DFT results

Q: What does PET-MAD-S 1.6 (machine-learned potential) give for Ga3Al2PAs4 [Cm]?
A: The lowest optical-branch frequency at the BZ center (negative for an imaginary mode) is 70.94 cm-1.

Q: What does PET-OMAD-S (machine-learned potential) give for Pt6Rh2Ru [C2/m]?
A: The lowest optical-branch frequency at the BZ center (negative for an imaginary mode) is 84.68 cm-1.

Q: What does PBEsol give for Co4NiCu [P3m1]?
A: The lowest optical-branch frequency at the BZ center (negative for an imaginary mode) is 73.43 cm-1.

Q: What does PBEsol give for Mg4NiCu2 [R-3m]?
A: The lowest optical-branch frequency at the BZ center (negative for an imaginary mode) is 91.69 cm-1.

Q: What does EAM (force field) give for TaAu5 [P-62m]?
A: The lowest optical-branch frequency at the BZ center (negative for an imaginary mode) is 42.76 cm-1.

Q: What does EAM (force field) give for W6Ta [I4/mmm]?
A: The lowest optical-branch frequency at the BZ center (negative for an imaginary mode) is 79.85 cm-1.

Q: What does MACE-MPA-0 (machine-learned potential) give for Ni3Ta2 [P4/nmm]?
A: The lowest optical-branch frequency at the BZ center (negative for an imaginary mode) is 57.84 cm-1.

Task: estimate the PET-OMAD-S (machine-learned potential) result for Ca2SrTe3 [P-3m1].
Answer: lowest optical-branch frequency at the BZ center (negative for an imaginary mode) 68.22 cm-1